Within rVV10, PtPd2Te3Se3 (space group R3) is found to have a calculated bandgap of 0.00 eV. Within AM05, the neutral Sb_Rh defect in cubic VRhSb (space group F-43m) (supercell of 24 atoms) is found to have an average DOS within approximately ±0.4 eV of the Fermi level of 1.041 states/eV per atom, a spin polarization near the Fermi level of 66.00 %, a total spin moment ms of the cell of 12.79 μ_B and a maximum spin magnetic moment on a single atom of 1.678 μ_B. Within PBEsol+DMFT, Ta4CoSi (space group I422) is found to have a maximum long-time d-shell magnetic moment in the paramagnetic phase of 0.136 μ_B, an instantaneous d-shell moment (maximum over sites) of 1.468 μ_B and a m*/m_band of 1.067. Mn substituting for Ti (6-fold site) in Ti2Ni (space group Fd-3m) (1 in 16) was studied in HSE06 (remark: doubtful: the cell isn't fully relaxed), where its average DOS within approximately ±0.4 eV of the Fermi level equals 0.631 states/eV per atom, its spin polarization near the Fermi level equals 8.24 %, its total spin moment ms of the cell equals 3.096 μ_B and its maximum spin magnetic moment on a single atom equals 3.958 μ_B. Within vdW-DF2, SrSnF6 (space group P312) is found to have a calculated widest gap in the density of states around EF of 4.453 eV and a calculated ε(lowest unoccupied) − ε(highest occupied) of 4.453 eV. Within HSE06, Hf2Co4Ga3 (space group C2/m) is found to have a calculated bandgap of 0.00 eV. Within HSE06, tetragonal Ba2MgS2I2 (space group I4/mmm) is found to have a volume per atom of 31.9 Å³/atom. monoclinic copper(II) hexafluorozirconate (space group C2/m) was studied in r²SCAN (remark: doubtful), where its conduction-band effective mass equals 1.63 m_0. Within PBEsol, the (10-11) surface of Ti2Se3 (space group R-3c) (5.2 Å film) is found to have an IP of 4.80 eV. CsRb3Pd2H8 (space group P-4) was studied in r²SCAN, where its ΘD (elastic) equals 159.9 K. Within r²SCAN, a (110) slab of tetragonal FePt2Zn (space group P4/mmm) (5.9-Å-thick slab) is found to have a magnetization M of 0.96 μB per atom. The Ge_As defect (site 1 of 3) in monoclinic In2Ga4As5Sb (space group C2) (1 in every 10 substituted) was studied in HSE06, where its calculated widest gap in the density of states around EF equals 0.442 eV and its calculated ε(lowest unoccupied) − ε(highest occupied) equals 0.000 eV. Within r²SCAN, the neutral N_i defect in hexagonal Th7Te12 (space group P-6) (supercell of 38 atoms) is found to have a largest atomic shift in the host crystal of 0.379 Å. Within r²SCAN, the Ca_Ir defect (site 1 of 2) in tetragonal FeIr3 (space group P4/mmm) (1 in every 24 substituted) is found to have an average DOS within approximately ±0.4 eV of the Fermi level of 0.902 states/eV per atom, a total spin moment ms of the cell of 0.000 μ_B and a maximum spin magnetic moment on a single atom of 3.252 μ_B. hexagonal WCo (space group P63/mmc) was studied in PBEsol+DMFT, where its maximum long-time d-shell magnetic moment in the paramagnetic phase equals 0.192 μ_B, its instantaneous d-shell moment (maximum over sites) equals 1.474 μ_B and its m*/m_band equals 1.294. The Ru_Co defect in hexagonal Co3Si (space group P63/mmc) (1 in every 18 substituted) was studied in HSE06, where its substitution energy E_sub equals -0.45 eV. Within r²SCAN, the Cu_Pd defect (site 1 of 7) in orthorhombic Pd14ZnAs (space group Amm2) (1 in every 28 substituted) is found to have a cell length a of 8.916 Å, a b lattice parameter of 5.768 Å, a c lattice constant of 9.216 Å, an average distance from the dopant site to its 12 nearest neighbors of 2.772 Å and a lattice volume change on a per-atom basis of -0.665 %. Within PET-OMat-S (machine-learned potential), tetragonal SrNi4P2 (space group P42/mnm) is found to have a lowest zone-centre optic mode frequency (negative when imaginary) of 105.9 1/cm. Within PBEsol, a (11-20) surface slab of ZrAuGa (thickness of about 9 Å, with substitution of the outermost Au by Zn) is found to have an average DOS within approximately ±0.2 eV of the Fermi level of 0.809 states/eV per atom. Within LDA, Ba4In3GaBi4 (space group P3m1) (remark: doubtful: it includes the strain energy of another functional's geometry) is found to have a mixing enthalpy with respect to P3m1 BaGaBi and P3m1 BaInBi of 3.040 meV atom⁻¹. Within r²SCAN, trigonal HfZrN (space group P3m1) is found to have a cell length a of 3.257 Å and a c lattice constant of 5.215 Å. Within HSE06, the Cu_Ni defect (5-fold site) in tetragonal YNi3Si3 (space group I4/mmm) (1 in every 12 substituted) is found to have an average DOS within approximately ±0.4 eV of the Fermi level of 0.280 states/eV per atom. Within HSE06, a (10-11) slab of rhombohedral Zr3O2 (space group R-3c) (9.2-Å-thick slab) is found to have a WF of 2.81 eV. The neutral V_S defect (site 3 of 3) in monoclinic Pb3Cd2S5 (space group C2/m) (supercell of 30 atoms) was studied in HSE06, where its calculated widest gap in the density of states around EF equals 0.759 eV and its calculated ε(lowest unoccupied) − ε(highest occupied) equals 0.759 eV. The (001) surface of Ti2TaGe6 (space group C222) (20.2 Å film) was studied in HSE06, where its WF equals 4.13 eV. The (001) surface of Mg6Pt5Ag (space group P2/m) (20.5 Å film) was studied in HSE06, where its average DOS within approximately ±0.2 eV of the Fermi level equals 0.239 states/eV per atom. A (001) surface slab of Mg2Zr2Zn (about 10 Å thick, orientation given in the ordered crystal's axes, with indium in place of the outermost magnesium) was studied in HSE06, where its average DOS within approximately ±0.2 eV of the Fermi level equals 0.894 states/eV per atom. Within r²SCAN, a (010) slab of monoclinic Tl2HfSe3 (space group P21/m) (5.9-Å-thick slab) is found to have an electron affinity χ of 3.80 eV. trigonal La2LuScO6 (space group P3m1) was studied in SOGGA, where its conduction-band effective mass equals 1.22 m_0. K2FeCuC6N6 (space group P-1) was studied in DD-RSH-CAM, where its calculated ε(lowest unoccupied) − ε(highest occupied) equals 7.395 eV and its maximum spin magnetic moment on a single atom equals 0.862 μ_B. Within r²SCAN+rVV10+SOC, monoclinic FrAgF5 (space group C2/m) (remark: doubtful: it includes the strain energy of another functional's geometry) is found to have a formation energy per atom of -1.71 eV atom⁻¹. The neutral Ga_i defect in monoclinic Ba2Mg2Ga (space group C2/c) (supercell of 40 atoms) was studied in rMS-RPBEl, where its average DOS within approximately ±0.4 eV of the Fermi level equals 0.653 states/eV per atom.